- Cu2GaBSe4 in I-4: SevenNet-l3i5+D3(BJ) (machine-learned potential) mean atomic volume 19.1 Å³ per atom